Calculated properties

Calculations on RuI₃(ads) → RuI₂(ads) + I(ads) on the Ru(0001) surface with harmonic transition-state theory on rev-vdW-DF2 (remark: this method missed its lab check on barriers) yield a log10 of the forward rate constant in s⁻¹ (200 °C) of 10.9, a log10 of the forward rate constant in s⁻¹ (300 °C) of 11.1, a log10 of the forward rate constant in s⁻¹ (400 °C) of 11.3 and a log10 of the backward rate constant in s⁻¹ (300 °C, per site at unit coverages) of 8.8. With ωB97X-D3(BJ), we obtain for gaseous Mg(OH) (name: hydroxomagnesium) a Mg-O distance of 1.775 Å. Calculations on the reaction SiH4(g) → SiH3* + H* (dissociative adsorption) at the two atoms of one dimer (bare Si and bare Si) on biaxially strained (−3.0%) clean Si(001)-(2×1) (surface cell area 2.22 nm²) with RPBE//r2SCAN+rVV10 (remark: not checked against measurements) yield an adsorption energy before reaction (negative if bound) of 0.02 eV and a reaction energy (from the separated reactants to the product) of -1.59 eV. With r²SCAN, we obtain for a ruthenium dopant on an aluminum site in AlN a distance from the Ru atom to its nearest neighbour, N (charge +3) of 1.87 Å, a displacement of the Ru atom from the lattice site (charge +3) of 0.07 Å, a distance from the Ru atom to its nearest neighbour, N (charge +2) of 1.88 Å, a displacement of the Ru atom from the lattice site (charge +2) of 0.13 Å, a distance from the Ru atom to its nearest neighbour, N (charge +1) of 1.96 Å and a displacement of the Ru atom from the lattice site (charge +1) of 0.16 Å. With r2SCAN on r2SCAN+rVV10 geometries, we obtain for a surface N atom (bonded to 3 Si; 2.0 Å below the adsorbate-free surface's top heavy atom; N-Si 1.74 to 1.77 Å) beside reacted HfCl4 (split into Cl2Hf (on N and Si) and 2 × Cl (on Si)) on bare β-Si3N4(10-10) (coverage 0.76 per nm²) (remark: other products may be lower) a Bader charge of N (ground state) of -2.31 e and a Bader charge of N (with the core hole, counting its charge) of -1.73 e. Calculations on a 5-layer stack of WSe2 in AbA BcB CbC BcB AbA stacking (sites lettered from the bottom, anions in capitals) with HSE06 on r2SCAN+rVV10 geometries (remark: not checked against measurements) yield a mean electrostatic potential at layer 2's atoms minus layer 1's (from the bottom) of -36.4 mV, a mean electrostatic potential at layer 3's atoms minus layer 2's (from the bottom) of -0.4 mV, a mean electrostatic potential at layer 4's atoms minus layer 3's (from the bottom) of 0.4 mV and a mean electrostatic potential at layer 5's atoms minus layer 4's (from the bottom) of 36.4 mV. With r2SCAN with HSE06 band edges, we obtain for a copper dopant on an yttrium site in cubic Y₂O₃ (space group Ia3̄, No. 206) (Wyckoff 8a site, 6-fold coordinated by O, mean neighbour distance 2.28 Å) (remark: this method missed its lab check) a lowest stable charge of -2 e. With PBE0-D3(BJ), we obtain for gaseous [ScMe3]2 a dipole moment of 0.02 D, a HOMO energy of -6.72 eV, a calculated HOMO-LUMO gap of 5.24 eV, a zero-point energy of 532.2 kJ/mol, a standard entropy at 298 K of 591 J/(mol K) and a harmonic wavenumber of the strongest infrared band of 573 cm-1.